3C-SiC (space group F-43m), Se on C's site, charge +1, 1 unpaired electron | DFT-PBEsol | distance from Se to Si (the 4 nearest Si): 2.26 Å | stretching force constant between Se and Si (the 4 nearest Si): 9.8 eV/Å²